With LAK on r2SCAN geometries, we obtain for an O atom (bonded to 3 In and 1 Ga; 2.18 Å from the defect) at an O vacancy (charge +2; the missing O was bonded to 3 In and 1 Ga; nearest metals In at 2.0 Å, In at 2.1 Å, Ga at 2.3 Å, In at 2.5 Å and Ga at 3.3 Å) in a-In-Ga-O (cation ratio In:Ga = 1:1) (remark: such values missed their lab check; a learned potential made the glass) a quadrupole coupling C_Q of ¹⁷O of 2.66 MHz.
With r2SCAN with semicore states, we obtain for an O atom (bonded to 3 Ga at 1.83 to 1.92 Å) in a-Ga-Zn-O (cation ratio Ga:Zn = 1:1) (defect-free, quenched sample 8) (remark: such values missed their lab check; a learned potential made the glass) a quadrupole coupling C_Q of ¹⁷O of 5.17 MHz.
With LAK on r2SCAN geometries, we obtain for an O atom (bonded to 3 In and 1 Ga; 3.54 Å from the defect) at interstitial H (charge +1; as a hydroxyl; nearest metals In at 2.3 Å, In at 2.6 Å, In at 2.7 Å, In at 2.7 Å and Ga at 3.0 Å) in a-In-Ga-O (cation ratio In:Ga = 2:1) (remark: such values missed their lab check; a learned potential made the glass) a quadrupole coupling C_Q of ¹⁷O of 2.49 MHz.
Calculations on an O atom (bonded to 2 In and 1 Ga; 3.07 Å from the defect) at an O vacancy (charge +2; the missing O was bonded to 3 In and 1 Zn; nearest metals In at 2.3 Å, In at 2.3 Å, Zn at 2.5 Å, In at 2.5 Å and Ga at 3.4 Å) in amorphous InGaZnO_x (In/Ga/Zn molar ratio 3/2/1) with LAK on r2SCAN geometries (remark: such values missed their lab check; a learned potential made the glass; includes a lasting rearrangement of the glass) yield a quadrupole coupling C_Q of ¹⁷O of 4.66 MHz.
Calculations on an O atom (bonded to 2 In and 1 Ga; 2.89 Å from the defect) at an O vacancy (charge 0; the missing O was bonded to 3 Ga; nearest metals Ga at 1.4 Å, Ga at 1.7 Å, Ga at 2.4 Å, Ga at 3.5 Å and In at 3.6 Å) in amorphous InGaZnO_x (In/Ga/Zn molar ratio 1/4/1) with DFT (r2SCAN) (remark: such values missed their lab check; a learned potential made the glass) yield a quadrupole coupling C_Q of ¹⁷O of 5.71 MHz and a field-gradient asymmetry η of 0.49.
With LAK on r2SCAN geometries, we obtain for an O atom (bonded to 1 In and 2 Ga; 3.14 Å from the defect) at an O vacancy with two H 4.0 and 5.8 Å away (charge +2; as one H on metal and a hydroxyl; the missing O was bonded to 3 Ga; the metals nearest to the vacant site are Ga at 2.1 Å, Ga at 2.2 Å, Ga at 2.6 Å, Ga at 2.8 Å and Ga at 3.0 Å) in a-In-Ga-O (cation ratio In:Ga = 1:5) (remark: such values missed their lab check; a learned potential made the glass; includes a lasting rearrangement of the glass) a quadrupole coupling C_Q of ¹⁷O of 5.09 MHz.
Calculations on an O atom (bonded to 1 In and 2 Zn at 1.91 to 2.14 Å) in a-In-Zn-O (cation ratio In:Zn = 2:1) (defect-free, quenched sample 3) with LAK on r2SCAN geometries (remark: such values missed their lab check; a learned potential made the glass) yield a quadrupole coupling C_Q of ¹⁷O of 2.22 MHz.
With HSE06 on r2SCAN geometries, we obtain for an O atom (bonded to 3 In and 1 Ga; 2.95 Å from the defect) at an O vacancy holding one H (charge -1; as H on metal; the missing O was bonded to 3 Ga; nearest metals Ga at 1.7 Å, Ga at 2.0 Å, Ga at 2.2 Å, Ga at 3.0 Å and Zn at 3.3 Å) in a-InGaZnO$_{4}$ (cooling rate 3 K/ps) (remark: such values missed their lab check; a learned potential made the glass; metals trap two of the electrons, and in HSE06 such forms are almost never as stable as charge +1) a quadrupole coupling C_Q of ¹⁷O of -2.63 MHz.
Calculations on an O atom (bonded to 4 In; 3.97 Å from the defect) at interstitial H (charge +1; as a hydroxyl; nearest metals In at 2.8 Å, In at 2.9 Å, In at 2.9 Å, In at 3.0 Å and In at 3.0 Å) in amorphous InGaZnO_x (In/Ga/Zn molar ratio 10/1/1) with DFT (r2SCAN) (remark: such values missed their lab check; a learned potential made the glass; includes a lasting rearrangement of the glass; the sign means little, as η is near 1) yield a quadrupole coupling C_Q of ¹⁷O of 1.86 MHz and a field-gradient asymmetry η of 0.91.
With HSE06 on r2SCAN geometries, we obtain for an O atom (bonded to 1 In, 1 Ga and 1 Zn; 2.92 Å from the defect) at an O vacancy holding one H (charge -1; as H on metal; the missing O was bonded to 2 In, 1 Ga and 1 Zn; nearest metals In at 2.1 Å, Zn at 2.1 Å, Ga at 2.3 Å, In at 2.9 Å and Ga at 3.4 Å) in amorphous InGaZnO_x (In/Ga/Zn molar ratio 2/3/1) (remark: such values missed their lab check; a learned potential made the glass; it may ionize in a larger cell; metals trap two of the electrons, and in HSE06 such forms are almost never as stable as charge +1) a quadrupole coupling C_Q of ¹⁷O of 4.97 MHz.
With LAK on r2SCAN geometries, we obtain for an O atom (bonded to 3 Ga at 1.82 to 2.07 Å) in a-Ga-Zn-O (cation ratio Ga:Zn = 5:1) (defect-free, quenched sample 4) (remark: such values missed their lab check; a learned potential made the glass) a quadrupole coupling C_Q of ¹⁷O of 5.46 MHz.
Calculations on an O atom (bonded to 2 In and 2 Zn; 3.78 Å from the defect) at an O vacancy holding one H (charge +1; as H on metal; the missing O was bonded to 2 In and 2 Zn; nearest metals Zn at 1.8 Å, In at 2.0 Å, In at 2.5 Å, Zn at 2.7 Å and In at 3.5 Å) in amorphous InGaZnO_x (In/Ga/Zn molar ratio 2/1/3) with HSE06 on r2SCAN geometries (remark: such values missed their lab check; a learned potential made the glass) yield a quadrupole coupling C_Q of ¹⁷O of 2.46 MHz.
Calculations on an O atom (bonded to 2 In and 1 Ga at 1.85 to 2.12 Å) in amorphous InGaZnO_x (In/Ga/Zn molar ratio 3/1/1) (defect-free, quenched sample 7) with r2SCAN with semicore states (remark: such values missed their lab check; a learned potential made the glass) yield a quadrupole coupling C_Q of ¹⁷O of 4.22 MHz.
With r2SCAN with semicore states, we obtain for an O atom (bonded to 3 In and 1 Ga at 1.86 to 2.39 Å) in a-In-Ga-O (cation ratio In:Ga = 1:2) (defect-free, quenched sample 4) (remark: such values missed their lab check; a learned potential made the glass) a quadrupole coupling C_Q of ¹⁷O of 2.98 MHz.
Calculations on an O atom (bonded to 3 In; 2.92 Å from the defect) at an O vacancy (charge +2; the missing O was bonded to 2 In and 2 Zn; nearest metals Zn at 2.3 Å, In at 2.4 Å, In at 2.4 Å, Zn at 2.7 Å and In at 3.8 Å) in a-In-Zn-O (cation ratio In:Zn = 5:1) with DFT (r2SCAN) (remark: such values missed their lab check; a learned potential made the glass; the sign means little, as η is near 1) yield a quadrupole coupling C_Q of ¹⁷O of -4.68 MHz and a field-gradient asymmetry η of 0.95.
Calculations on an O atom (bonded to 2 Ga and 1 Zn; 3.03 Å from the defect) at an O vacancy holding one H (charge +1; as H on metal; the missing O was bonded to 2 Ga and 1 Zn; nearest metals Ga at 1.6 Å, Zn at 1.9 Å, Ga at 2.1 Å, Zn at 3.4 Å and Zn at 3.7 Å) in amorphous Ga-Zn oxide (Ga:Zn = 2:1) with LAK on r2SCAN geometries (remark: such values missed their lab check; a learned potential made the glass) yield a quadrupole coupling C_Q of ¹⁷O of -4.71 MHz.
Calculations on an O atom (bonded to 3 In and 1 Ga at 1.93 to 2.27 Å) in a-In-Ga-O (cation ratio In:Ga = 3:1) (defect-free, quenched sample 8) with r2SCAN with semicore states (remark: such values missed their lab check; a learned potential made the glass) yield a quadrupole coupling C_Q of ¹⁷O of 1.59 MHz.
With HSE06 on r2SCAN geometries, we obtain for an O atom (bonded to 1 In and 3 Zn; 2.68 Å from the defect) at an O vacancy holding two H (charge +2; as one H on metal and a hydroxyl; the missing O was bonded to 1 In and 3 Zn; nearest metals Zn at 1.9 Å, Zn at 2.0 Å, In at 2.2 Å, Zn at 2.2 Å and Zn at 2.8 Å) in a-In-Zn-O (cation ratio In:Zn = 1:2) (remark: such values missed their lab check; a learned potential made the glass) a quadrupole coupling C_Q of ¹⁷O of -2.48 MHz.